The ligand transfer F* + GaCl3 → Cl* + GaFCl2, which hands Cl to a top Si atom (originally bonded to 3 O and 1 F) on SiO2(101) (α-cristobalite) with 4.9 F nm⁻² (1.63 nm² slab cell) was studied in transition-state theory on HSE06-D3(BJ)//r2SCAN+rVV10 (remark: r2SCAN+rVV10 missed its lab check on barriers; a higher saddle may lie on the way; the products lie above the transition state), where its log10 of the rate of passing over the activation barrier in s⁻¹ per available site, gas reactant at 1 Torr, 150 °C equals -8.5, its log10 of the rate of passing over the activation barrier in s⁻¹ per available site, gas reactant at 1 Torr, 250 °C equals -6.7, its log10 of the rate of passing over the activation barrier in s⁻¹ per available site, gas reactant at 1 Torr, 350 °C equals -5.5, its common logarithm of the elementary-step rate constant in s⁻¹ at 150 °C, referenced to the adsorbed state equals -2.9, its common logarithm of the elementary-step rate constant in s⁻¹ at 250 °C, referenced to the adsorbed state equals 0.0 and its common logarithm of the elementary-step rate constant in s⁻¹ at 350 °C, referenced to the adsorbed state equals 1.9.

Within transition-state theory on RPBE//r2SCAN+rVV10, the etch step (*Ge)2(*GeI)GeI + HI(g) → (*Ge)(*GeI)GeI2 + *GeH (HI breaking the Ge-Ge back bond) on (100) germanium with a 2×1 dimer reconstruction and every dimer atom singly I-terminated (A_cell = 1.28 nm²) (remark: r2SCAN+rVV10 missed its lab check on barriers; a higher saddle may lie on the way; a lower path may exist) is found to have a log₁₀[r(1 Torr, 25 °C)/s⁻¹] for reaction from the gas phase (r per free site) of -47.3, a log₁₀[r(1 Torr, 250 °C)/s⁻¹] for reaction from the gas phase (r per free site) of -25.7 and a log₁₀[r(1 Torr, 600 °C)/s⁻¹] for reaction from the gas phase (r per free site) of -14.1.